DFT results

Within DFT (r2SCAN), Ta4NiGe (space group P4/mcc) is found to have a reflectivity (450 nm) of 52 %, a reflectivity (550 nm) of 54 %, a reflectivity (633 nm) of 54 % and a reflectivity (650 nm) of 54 %.

Sr3CaPd (space group C2/m) was studied in DFT (r2SCAN), where its reflectivity (450 nm) equals 54 %, its reflectivity (550 nm) equals 65 %, its reflectivity (633 nm) equals 70 % and its reflectivity (650 nm) equals 71 %.